hexagonal Mn4Bi3As in P-6m2, No. 187 by revTPSS => density of states at the Fermi energy 0.454 states/eV per atom, spin polarisation near the Fermi level 19.57 %, largest single-site spin moment (m_max) 3.553 μ_B
trigonal PtAu3Bi2Sn2 in P3m1, No. 156 by r²SCAN => density of states at the Fermi energy 0.415 states/eV per atom
hexagonal GaAs in P6_3/mmc, No. 194, P = 4 GPa by PBE => density of states at the Fermi energy 0.405 states/eV per atom
hexagonal RhAl in P-6m2, No. 187 by r2SCAN+rVV10 => density of states at the Fermi energy 0.690 states/eV per atom, average vF 5.237 10⁵ m/s
hexagonal Mn3Pt in P6_3/mmc, No. 194, under uniaxial strain of +4.5% in the [1-100] direction, other dimensions fixed by revPBE => density of states at the Fermi energy 0.501 states/eV per atom
orthorhombic CoNi2Si6 in Immm, No. 71, under biaxial strain of +1.5% in the (001) plane by RPBE => density of states at the Fermi energy 0.155 states/eV per atom
monoclinic ordered Ge0.375Sn0.375Si0.25 in Cm, No. 8, P = 3 GPa by revPBE => density of states at the Fermi energy 0.026 states/eV per atom
hexagonal Hg2SbI in P-6m2, No. 187, P = 0.5 GPa by r²SCAN => density of states at the Fermi energy 0.545 states/eV per atom, average vF 6.082 10⁵ m/s